First-principles data

Crystal; Symmetry; Case; Theory; Result
Ca3ZnO; Pm-3m; +2% biaxial strain in the (110) plane; BEEF-vdW; V/N 23.8 Å³ per atom
tetragonal Pd₅CrTe; #123; -; MACE-MPA-0 (machine-learned potential); V/N 17.1 Å³ per atom
zincblende MgSe; #216; -3% (001) biaxial strain; PBEsol; V/N 25.6 Å³ per atom
tetragonal ordered Hf₁.₅Ti₁.₅Ni₂Zn; #139; ordering with I4/mmm symmetry, 100% of pairs unlike; PBEsol; mean density of states in a window of roughly ±0.4 eV centred on E_F 1.135 states/eV per atom